{"formula": "Ge-substituted ZrO2 with the tetragonal P42/nmc structure and an Ge cation fraction of 6.25%", "case": "in-plane cell vectors of the polar phase's (001) plane scaled by -2% biaxial strain, own orientation of lowest energy, one special quasi-random Zr30Ge2O64 cell", "xc": "r2SCAN+rVV10", "effective coordination number of Ge": 4.0, "mean bond length of Ge [Å]": 1.794, "effective coordination number of Zr": 6.7, "mean bond length of Zr [Å]": 2.138, "effective coordination number of O": 3.1, "mean bond length of O [Å]": 2.098}